{"formula": "sublimation Li4(C4F9O)4(s) → Li4(C4F9O)4(g) (C4F9O has SMILES [O-]C(C(F)(F)F)(C(F)(F)F)C(F)(F)F)", "case": "molecular crystal, sp. gr. P21/c, Z(primitive) = 4", "xc": "r²SCAN+rVV10//rev-vdW-DF2", "remark": "the same calculation in rev-vdW-DF2 missed its lab check on differences between like compounds; the molecule's bonding changes as it leaves the crystal", "static-lattice sublimation energy [kJ mol⁻¹]": 138.4, "sublimation enthalpy at 298 K, estimated as the static lattice energy magnitude minus 2RT [kJ mol⁻¹]": 133.4}
{"formula": "solid Al2Cu2(OiPr)10", "case": "disordered molecular crystal modeled as ordered, space group P21/c, 2 formula units in the primitive cell", "xc": "r²SCAN+rVV10//rev-vdW-DF2", "remark": "the same calculation in rev-vdW-DF2 missed its lab check on differences between like compounds", "static-lattice sublimation energy [kJ mol⁻¹]": 199.5, "sublimation enthalpy at 298 K, estimated as the static lattice energy magnitude minus 2RT [kJ mol⁻¹]": 194.6}
{"formula": "sublimation V2(OiPr)8(s) → V2(OiPr)8(g)", "case": "molecular crystal, SG P-1, 1 f.u./primitive cell", "xc": "r²SCAN+rVV10//rev-vdW-DF2", "remark": "the same calculation in rev-vdW-DF2 missed its lab check on differences between like compounds", "static-lattice sublimation energy [kJ mol⁻¹]": 150.4, "ΔH_sub(298 K) [kJ mol⁻¹]": 147.9}
{"formula": "the sublimation 1/2 Ga2(C6H15OSi)4H2(s) → GaC12H31O2Si2(g) (C6H15OSi has SMILES CC(C)(C)[Si](C)(C)[O-])", "case": "molecular crystal, space group Pbcn, 4 formula units per primitive cell, hypothetical packing copied from the Al analogue", "xc": "rev-vdW-DF2", "remark": "this method missed its lab check on differences between like compounds; this functional's sublimation energies depend on the pseudopotentials", "static-lattice sublimation energy [kJ mol⁻¹]": 177.5, "sublimation enthalpy at 298 K, estimated as the static lattice energy magnitude minus 2RT [kJ mol⁻¹]": 172.6}
{"formula": "sublimation Fe2(C9H20N3)2(hmds)2(s) → Fe2(C9H20N3)2(hmds)2(g) (C9H20N3 has SMILES CCN(CC)C(=[N-])N(CC)CC)", "case": "molecular crystal, sp. gr. P-1, Z(primitive) = 2", "xc": "PBE0-D4//rev-vdW-DF2", "remark": "the same calculation in rev-vdW-DF2 missed its lab check on differences between like compounds; the crystal's bond lengths may be wrong, to judge by measurements", "static-lattice sublimation energy [kJ mol⁻¹]": 155.6, "sublimation enthalpy at 298 K, estimated as the static lattice energy magnitude minus 2RT [kJ mol⁻¹]": 150.6, "static sublimation energy (D4 dispersion term only) [kJ mol⁻¹]": 190.1}
{"formula": "solid OsF6", "case": "molecular crystal, space group Pnma, 4 formula units per primitive cell", "xc": "rev-vdW-DF2", "remark": "this method missed its lab check on differences between like compounds; the crystal's electronic state is unsure; a free molecule's electronic state is unsure; this functional's sublimation energies depend on the pseudopotentials", "static-lattice sublimation energy [kJ mol⁻¹]": 47.2, "ΔH_sub(298 K) [kJ mol⁻¹]": 41.4, "cohesive energy of the crystal relative to unrelaxed molecules [kJ mol⁻¹]": 47.2, "conformational energy change from the in-crystal to the relaxed gas-phase geometry [kJ mol⁻¹]": 0.0}
{"formula": "the sublimation In2(C4H7O3)2(Me)4(s) → In2(C4H7O3)2(Me)4(g) (C4H7O3 has SMILES COC(=O)C(C)[O-])", "case": "molecular crystal, space group P1, 1 formula unit per primitive cell", "xc": "r²SCAN+rVV10//rev-vdW-DF2", "remark": "the same calculation in rev-vdW-DF2 missed its lab check on differences between like compounds", "static-lattice sublimation energy [kJ mol⁻¹]": 132.2, "ΔH_sub(298 K) [kJ mol⁻¹]": 127.6}
{"formula": "solid Gd(thd)3(C7H10N2) (C7H10N2 has SMILES CN(C)c1ccncc1)", "case": "molecular crystal, space group P21, Z = 2 per primitive cell, hypothetical packing taken from the Tb analogue", "xc": "r²SCAN+rVV10//rev-vdW-DF2", "remark": "the same calculation in rev-vdW-DF2 missed its lab check on differences between like compounds", "static-lattice sublimation energy [kJ mol⁻¹]": 223.4, "sublimation enthalpy at 298 K, estimated as the static lattice energy magnitude minus 2RT [kJ mol⁻¹]": 218.5}
{"formula": "solid Hf(C8H14NO2)2(NEt2)2 (C8H14NO2 has SMILES COCCN=C(C)C=C(C)[O-])", "case": "hypothetical molecular crystal isostructural with its zirconium counterpart, space group P21/c, 4 formula units per primitive cell", "xc": "r²SCAN+rVV10//rev-vdW-DF2", "remark": "the same calculation in rev-vdW-DF2 missed its lab check on differences between like compounds", "static-lattice sublimation energy [kJ mol⁻¹]": 166.1, "sublimation enthalpy at 298 K, estimated as the static lattice energy magnitude minus 2RT [kJ mol⁻¹]": 161.2}
{"formula": "sublimation Er2(OtBu)2(C5H5)4(s) → Er2(OtBu)2(C5H5)4(g)", "case": "molecular crystal, sp. gr. P21/c, Z(primitive) = 2", "xc": "r²SCAN-D4//rev-vdW-DF2", "remark": "the same calculation in rev-vdW-DF2 missed its lab check on differences between like compounds", "static-lattice sublimation energy [kJ mol⁻¹]": 149.6, "ΔH_sub(298 K) [kJ mol⁻¹]": 145.5, "static sublimation energy (D4 dispersion term only) [kJ mol⁻¹]": 98.5}
{"formula": "solid Cu3(C11H24N3)2(NMe2) (C11H24N3 has SMILES CN(C)C(=NC(C)(C)C)[N-]C(C)(C)C)", "case": "molecular crystal, sp. gr. P21/c, Z(primitive) = 4", "xc": "rev-vdW-DF2", "remark": "this method missed its lab check on differences between like compounds; this functional's sublimation energies depend on the pseudopotentials", "static-lattice sublimation energy [kJ mol⁻¹]": 150.6, "sublimation enthalpy at 298 K, estimated as the static lattice energy magnitude minus 2RT [kJ mol⁻¹]": 145.7, "cohesive energy of the crystal relative to unrelaxed molecules [kJ mol⁻¹]": 161.3, "conformational energy change from the in-crystal to the relaxed gas-phase geometry [kJ mol⁻¹]": -10.7}
{"formula": "solid W(C8H10O2)(CO)3 (C8H10O2 has SMILES COc1cccc(OC)c1)", "case": "hypothetical molecular crystal, packing as in the Cr analogue, space group Pnma, 8 formula units per primitive cell", "xc": "rev-vdW-DF2", "remark": "this method missed its lab check on differences between like compounds; this functional's sublimation energies depend on the pseudopotentials", "static-lattice sublimation energy [kJ mol⁻¹]": 132.8, "sublimation enthalpy at 298 K, estimated as the static lattice energy magnitude minus 2RT [kJ mol⁻¹]": 127.9, "cohesive energy of the crystal relative to unrelaxed molecules [kJ mol⁻¹]": 137.5, "conformational energy change from the in-crystal to the relaxed gas-phase geometry [kJ mol⁻¹]": -4.6}
{"formula": "sublimation 1/2 Al2(C17H32N3)2(OMe)2(Me)2(s) → AlC19H38N3O(g) (C17H32N3 has SMILES CCN(CC)C(=NC1CCCCC1)[N-]C1CCCCC1)", "case": "molecular crystal, sp. gr. C2/c, Z(primitive) = 2", "xc": "r²SCAN-D4//rev-vdW-DF2", "remark": "the same calculation in rev-vdW-DF2 missed its lab check on differences between like compounds", "static-lattice sublimation energy [kJ mol⁻¹]": 169.7, "ΔH_sub(298 K) [kJ mol⁻¹]": 166.1}
{"formula": "solid C10H16N2S4Te (SMILES S=C(S[Te]SC(=S)N1CCCC1)N1CCCC1)", "case": "molecular crystal, sp. gr. P21/c, Z(primitive) = 4", "xc": "PBE0-D4//rev-vdW-DF2", "remark": "the same calculation in rev-vdW-DF2 missed its lab check on differences between like compounds", "static-lattice sublimation energy [kJ mol⁻¹]": 171.4, "sublimation enthalpy at 298 K, estimated as the static lattice energy magnitude minus 2RT [kJ mol⁻¹]": 166.4, "static sublimation energy (D4 dispersion term only) [kJ mol⁻¹]": 159.4}
{"formula": "sublimation of CdBr2", "case": "layered P63mc structure, 2 f.u. per primitive cell", "xc": "r²SCAN+rVV10//rev-vdW-DF2", "remark": "the same calculation in rev-vdW-DF2 missed its lab check on differences between like compounds", "static-lattice sublimation energy [kJ mol⁻¹]": 180.2, "ΔH_sub(298 K) [kJ mol⁻¹]": 176.7}
{"formula": "solid Co(C8H15N2O)2 (C8H15N2O has SMILES CC([O-])=C(C)N=NC(C)(C)C)", "case": "crystalline molecular solid of P21212 symmetry, 6 formula units per primitive unit cell", "xc": "PBE0-D4//rev-vdW-DF2", "remark": "the same calculation in rev-vdW-DF2 missed its lab check on differences between like compounds", "static-lattice sublimation energy [kJ mol⁻¹]": 107.5, "sublimation enthalpy at 298 K, estimated as the static lattice energy magnitude minus 2RT [kJ mol⁻¹]": 102.5, "static sublimation energy (D4 dispersion term only) [kJ mol⁻¹]": 129.2}
{"formula": "solid Fe(C15H19)2 (C15H19 has SMILES CC(C)c1c[c-](C(C)C)c2ccccc12)", "case": "molecular crystal, sp. gr. P21/c, Z(primitive) = 4", "xc": "r²SCAN+rVV10//rev-vdW-DF2", "remark": "the same calculation in rev-vdW-DF2 missed its lab check on differences between like compounds", "static-lattice sublimation energy [kJ mol⁻¹]": 152.8, "sublimation enthalpy at 298 K, estimated as the static lattice energy magnitude minus 2RT [kJ mol⁻¹]": 147.9}
{"formula": "solid Ru(C11H19Si)2 (C11H19Si has SMILES CC1(C)C=C[C-]([Si](C)(C)C)C=C1)", "case": "hypothetical molecular crystal isostructural with its iron counterpart, space group P21/c, 8 formula units per primitive cell", "xc": "r²SCAN+rVV10//rev-vdW-DF2", "remark": "the same calculation in rev-vdW-DF2 missed its lab check on differences between like compounds", "static-lattice sublimation energy [kJ mol⁻¹]": 118.8, "sublimation enthalpy at 298 K, estimated as the static lattice energy magnitude minus 2RT [kJ mol⁻¹]": 113.9}
{"formula": "sublimation Li2(hmds)2(C5H10O)2(s) → Li2(hmds)2(C5H10O)2(g) (C5H10O has SMILES C1CCOCC1)", "case": "molecular crystal, sp. gr. P21/c, Z(primitive) = 4", "xc": "r²SCAN-D4//rev-vdW-DF2", "remark": "the same calculation in rev-vdW-DF2 missed its lab check on differences between like compounds", "static-lattice sublimation energy [kJ mol⁻¹]": 131.2, "sublimation enthalpy at 298 K, estimated as the static lattice energy magnitude minus 2RT [kJ mol⁻¹]": 126.2, "static sublimation energy (D4 dispersion term only) [kJ mol⁻¹]": 100.5}
{"formula": "solid Lu(C11H24N3)(C5H5)2 (C11H24N3 has SMILES CC(C)[N-]C(=NC(C)(C)C)NC(C)C)", "case": "molecular crystal, space group Pbca, 8 formula units per primitive cell, hypothetical packing copied from the Yb analogue", "xc": "r²SCAN+rVV10//rev-vdW-DF2", "remark": "the same calculation in rev-vdW-DF2 missed its lab check on differences between like compounds", "static-lattice sublimation energy [kJ mol⁻¹]": 143.5, "sublimation enthalpy at 298 K, estimated as the static lattice energy magnitude minus 2RT [kJ mol⁻¹]": 138.5}
{"formula": "solid Nb(hmds)(CH2tBu)2(C3H9NSi) (CH2tBu has SMILES CC(C)(C)[CH2-], C3H9NSi has SMILES C[Si](C)(C)[N-2])", "case": "hypothetical molecular crystal isostructural with its tantalum counterpart, space group P-1, 4 formula units per primitive cell", "xc": "rev-vdW-DF2", "remark": "this method missed its lab check on differences between like compounds; this functional's sublimation energies depend on the pseudopotentials", "static-lattice sublimation energy [kJ mol⁻¹]": 132.7, "sublimation enthalpy at 298 K, estimated as the static lattice energy magnitude minus 2RT [kJ mol⁻¹]": 127.7, "cohesive energy of the crystal relative to unrelaxed molecules [kJ mol⁻¹]": 139.4, "conformational energy change from the in-crystal to the relaxed gas-phase geometry [kJ mol⁻¹]": -6.7}
{"formula": "solid Zn(C13H22N)(Et) (C13H22N has SMILES Cc1c(C)c(CCN(C)C)[c-](C)c1C)", "case": "molecular crystal, sp. gr. P21/c, Z(primitive) = 8", "xc": "r²SCAN-D4//rev-vdW-DF2", "remark": "the same calculation in rev-vdW-DF2 missed its lab check on differences between like compounds; the molecule's bonding changes as it leaves the crystal", "static-lattice sublimation energy [kJ mol⁻¹]": 107.5, "sublimation enthalpy at 298 K, estimated as the static lattice energy magnitude minus 2RT [kJ mol⁻¹]": 102.5, "static sublimation energy (D4 dispersion term only) [kJ mol⁻¹]": 66.8}
{"formula": "solid Mo(C12H10N3)2(NtBu)2 (C12H10N3 has SMILES c1ccc(N=N[N-]c2ccccc2)cc1)", "case": "molecular crystal, sp. gr. P21/c, Z(primitive) = 4", "xc": "rev-vdW-DF2", "remark": "this method missed its lab check on differences between like compounds; this functional's sublimation energies depend on the pseudopotentials", "static-lattice sublimation energy [kJ mol⁻¹]": 179.5, "sublimation enthalpy at 298 K, estimated as the static lattice energy magnitude minus 2RT [kJ mol⁻¹]": 174.5, "cohesive energy of the crystal relative to unrelaxed molecules [kJ mol⁻¹]": 193.3, "conformational energy change from the in-crystal to the relaxed gas-phase geometry [kJ mol⁻¹]": -13.8}
{"formula": "solid Fe(C10H14O2)(CO)3 (C10H14O2 has SMILES CC(=O)OC1=CC(C)(C)CC=C1)", "case": "molecular crystal, sp. gr. P-1, Z(primitive) = 2", "xc": "PBE0-D4//rev-vdW-DF2", "remark": "the same calculation in rev-vdW-DF2 missed its lab check on differences between like compounds", "static-lattice sublimation energy [kJ mol⁻¹]": 91.9, "ΔH_sub(298 K) [kJ mol⁻¹]": 86.6, "static sublimation energy (D4 dispersion term only) [kJ mol⁻¹]": 99.2}